Computed values

- tetragonal Pd3Pt2 (107) (space group I4/mmm): r²SCAN surface energy 1.71 J/m²
- hexagonal Sc2O2S (space group P6_3/mmc): perturbation theory (r2SCAN) electronic permittivity, as AMSET was given it 5.8
- monoclinic BaSr2Sn3O9 (space group C2): G₀W₀@r2SCAN calculated least direct gap by G0W0, before the exciton 3.86 eV
- orthorhombic YHf2N2 (space group Immm): r²SCAN volume 15.4 Å³ per atom
- PdTeSe (space group P3m1): the Boltzmann equation for a metal (r2SCAN, scaled by Ziman's formula, with PBEsol's spin-orbit correction) phonon-limited resistivity at 77 K by Ziman's formula in r2SCAN, with any correction for spin-orbit coupling 5.38 μΩ cm
- orthorhombic ScTeS (space group Cmcm): r2SCAN+rVV10 net moment 0.00 μB per atom
- CdSnGeAsP (space group P1), (111) surface: r²SCAN (remark: may be polar) surface energy 0.72 J/m²
- orthorhombic Ba3PtSb2 (space group Pnma): r²SCAN volume 36.3 Å³ per atom
- tetragonal Li2MgTiO4 (100) (space group I-4m2): r2SCAN+rVV10 surface energy 0.94 J/m²
- rhombohedral ordered ZnSe0.75S0.25 (11-23) (space group R3m): r²SCAN surface energy 0.59 J/m²
- triclinic Sc2SiO5 (space group P-1): r²SCAN density 3.54 g/cm³, energy above competing phases 23 meV/atom, cohesive energy 6.91 eV/atom [experiment: Sc2SiO5 (C2/c): density = 3.49 g/cm³]
- tetragonal Hg2GeSiAs4 (space group I-4): r²SCAN (remark: only rough, in a semimetal) ratio of the second-greatest to the greatest of the three principal plasma energies 0.47
- orthorhombic Nb3GaN (space group Cmcm): Boltzmann equation in r2SCAN share of the lattice thermal conductivity that is tunnelling between modes at 300 K by the Boltzmann equation in r2SCAN 0.86 %, mean width of the phonons, as a share of their frequency, at 300 K by the Boltzmann equation in r2SCAN 0.41 %
- orthorhombic InS (space group Pnnm): r2SCAN+U+rVV10 bulk modulus 35 GPa
- tetragonal Cu3AsTe4 (space group I-42m): Boltzmann equation in r2SCAN+rVV10 share of the lattice thermal conductivity that is tunnelling between modes at 300 K by the Boltzmann equation in r2SCAN 1.52 %, mean width of the phonons, as a share of their frequency, in r2SCAN with dispersion forces at 300 K 1.4 %
- ScFeCo2 (space group Fm-3m): r²SCAN energy of formation -0.19 eV per atom